DFT results

In the lab, FeP4 (P21/c) shows a band gap of 0.32 eV (monoclinic, 300 K, thermal gap, twice the resistivity activation energy, resistivity vs temperature). When alpha-FeP4 (P21/c) is calculated with DFT-HSE06, the calculated energy band gap is 2.0 eV.
We ran revTPSS on HgCdSBr (Cmmm) and found that its a-axis length is 9.596 Å, its b is 16.695 Å and its unit-cell edge length c is 5.474 Å.
We ran PBE+U on tetragonal zircon bismuth vanadium tetraoxide and found that its G (polycrystalline average) is 35.6 GPa, its isotropic Young's modulus is 96.1 GPa, its aggregate Poisson's ratio is 0.352, its C11 is 173 GPa, its C12 is 39.6 GPa and its C13 is 81.7 GPa.
As measured, CoSi (P213) has a formation enthalpy of -100 kJ/mol (298 K). We ran vdW-DF3-opt2 on B20 CoSi (P213) and found that its ΔHf is -0.6 eV per atom.